Computed values

gaseous MgCp(NCO) (name: (cyclopentadienyl)(isocyanato)magnesium) was studied in ωB97M-V without VV10//ωB97X-D3(BJ) (remark: not checked against measurements), where its mean static electronic polarizability equals 13.7 Å³.

gaseous ZrCpCl (name: chloro(cyclopentadienyl)zirconium) was studied in ωB97M-V without VV10//ωB97X-D3(BJ) (remark: not checked against measurements), where its mean static electronic polarizability equals 17.8 Å³.

gaseous InH2(NMe2) (name: (dimethylamido)dihydridoindium) was studied in ωB97M-V without VV10//ωB97X-D3(BJ) (remark: not checked against measurements), where its mean static electronic polarizability equals 11.3 Å³.

gaseous SiMe3(vinyl) (name: vinyltrimethylsilane) was studied in ωB97M-V without VV10//ωB97X-D3(BJ) (remark: not checked against measurements), where its mean static electronic polarizability equals 13.4 Å³.

gaseous RhCp(CO)(N2) (name: carbonyl(cyclopentadienyl)(dinitrogen)rhodium) was studied in ωB97M-V without VV10//ωB97X-D3(BJ) (remark: not checked against measurements), where its mean static electronic polarizability equals 17.6 Å³.

Within ωB97M-V without VV10//ωB97X-D3(BJ), gaseous HfEtCl2 (name: dichloro(ethyl)hafnium) (remark: not checked against measurements) is found to have a mean static electronic polarizability of 14.8 Å³.

Within ωB97M-V without VV10//ωB97X-D3(BJ), gaseous SnCl3 (name: tin trichloride) (remark: not checked against measurements) is found to have a mean static electronic polarizability of 12.6 Å³.

Within ωB97M-V without VV10//ωB97X-D3(BJ), gaseous Fe(allyl)2 (name: bis(allyl)iron) (remark: not checked against measurements) is found to have a mean static electronic polarizability of 15.2 Å³.

gaseous TeCl(OMe) (name: chloro(methoxo)tellurium) was studied in ωB97M-V without VV10//ωB97X-D3(BJ) (remark: not checked against measurements), where its mean static electronic polarizability equals 10.6 Å³.

gaseous Cu(dmap)2 (name: bis(1-dimethylamino-2-propoxo)copper) was studied in ωB97M-V without VV10//ωB97X-D3(BJ) (remark: not checked against measurements), where its mean static electronic polarizability equals 26.0 Å³.

Within ωB97M-V without VV10//ωB97X-D3(BJ), gaseous TaCl4(O2CH) (name: tetrachloro(formato)tantalum) (remark: not checked against measurements) is found to have a mean static electronic polarizability of 17.4 Å³.

Within ωB97M-V without VV10//ωB97X-D3(BJ), gaseous AlS (name: aluminium monosulfide) (remark: not checked against measurements) is found to have a mean static electronic polarizability of 9.31 Å³.